Computed values

[PET-MAD-S 1.6+D3(BJ) (machine-learned potential)] In2Te5(II) (C2/c), sheet, 3 layers: cleavage energy = 0.34 J/m²
[optPBE-vdW] Zn4Ni2Y (P42/mnm), (001) slab, 8.0 Å film: work function = 4.37 eV
[DFT (PBEsol)] Fe3V2Ge (P63/mmc), neutral Fe vacancy, 36-atom cell: density of states within about 0.4 eV of the Fermi level = 1.160 states/eV per atom, spin polarisation near the Fermi level = 4.27 %, net spin moment of the cell = 23.3 μB, largest spin moment on one atom = 1.608 μB
[MS1] Hf8C3N3S2 (P-3m1): density of states within about 0.4 eV of the Fermi level = 0.278 states/eV per atom
[DFT (PBEsol)] K2CuVS4 (Fddd), (100) surface, 4.0 Å film: net magnetic moment = 0.25 μB per atom
[r2SCAN meta-GGA] Ni5Pd (P-3m1), (10-10) slab, 8.8 Å film: calculated band gap = 0.00 eV
[HSE06 hybrid DFT] W3B2 (P4/mbm), neutral B vacancy, 30-atom cell, W-rich (remark: doubtful: it includes the strain energy of another functional's geometry): formation energy = 0.32 eV
[optPBE-vdW] ZnAu2Hf, film with its surfaces parallel to the (110) planes, about 9 Å thick: work function = 4.78 eV
[DFT (PBEsol)] Sn3PdPt2La2Ca (Amm2): lowest optical phonon at the zone centre (negative if imaginary) = 73.11 cm⁻¹
[HSE06 hybrid DFT] Ca3Sr2Ba4 (C2/m): density of states within about 0.2 eV of the Fermi level = 1.316 states/eV per atom
[r2SCAN meta-GGA] ZnAuY2 (Fm-3m), (110) slab, 5.0 Å film: work function = 3.48 eV
[r2SCAN meta-GGA] Cd3SSe2 (Cc), (010) slab, 12.7 Å film: ionization potential = 6.02 eV